At the r2SCAN ΔSCF level, a Ga atom (with a share of the trapped electrons; neighbours O at 1.84, 2.00 and 2.08 Å; nearest metal Zn at 2.75 Å; 1.44 Å from the defect) at an O vacancy (charge 0; the missing O was bonded to 1 Ga and 2 Zn; nearest metals Ga at 1.4 Å, Zn at 1.6 Å, Zn at 2.4 Å, Zn at 3.2 Å and In at 3.5 Å) in a-InGaZnO4 (low density, 5.24 g/cc) (remark: not checked against measurements; a learned potential made the glass) shows a Ga 2p binding energy relative to the average for gallium in the defect-free film of -0.19 eV. At the r2SCAN ΔSCF level, S_O–Vac_O in beta-Ga2O3 (charge 0, on the O site with 3 Ga at 1.84 to 1.94 Å, atom: Ga with 2 O at 1.90 to 1.91 Å, 1 S at 2.23 Å and 1 Ga at 2.53 Å, 1.4 Å from the defect) (remark: such values missed their lab check, which had only other elements) shows a Ga 2p core-level shift relative to the same site in the perfect crystal of -0.29 eV, a Ga 2p core-level shift with respect to the site-averaged pristine bulk value of -0.25 eV, an initial-state term of ΔE_B(Ga 2p) (defective minus perfect crystal, same site) of 0.41 eV and a final-state term of the Ga 2p CLS (referenced to the equivalent site in the defect-free bulk) of -0.70 eV.